Simulation summary

Crystal  Space group  Method  Result
ScOCl  R-3m  r²SCAN, averaged at 300 K  mean hole mass 2.31 mₑ
Na5SbS4Br2  Amm2  PBEsol  largest longitudinal piezoelectric stress coefficient 0.52 C/m²; hydrostatic piezoelectric coefficient 9.4 pC/N; largest coupling of a longitudinal thickness vibration 15.5 %; least principal strain coefficient in a field along the polar axis -13.8 pC/N; largest coupling of a shear thickness vibration 59.0 %; largest transverse coefficient e31,f of a clamped film 0.97 C/m²